Calculations on a Zn-for-Al substitution (ZnAl) (site 1 of 3) in rhombohedral ordered Ga$_{0.5}$Al$_{1.5}$O$_3$ in R3, #146 (1 of 12 replaced) with PBEsol yield an energy of substitution of 6.17 eV.

Calculations on Mo substituting for Ta (8-fold site) in hexagonal Ta5Si3 in P63/mcm (1 in 20) with RPBE (remark: doubtful: it includes the strain energy of another functional's geometry) yield an energy of substitution of -0.01 eV.